First-principles data

r2SCAN+DMFT at 600 K with no U on the anions, paramagnetic, at long wavelengths gives Ta₆V₃O₁₁ [P3̄m1, #164] (double counting: following, bands: r2scan, kelvin: 600, wavelength: 633) a long-wave refractive index by DMFT of 3.06.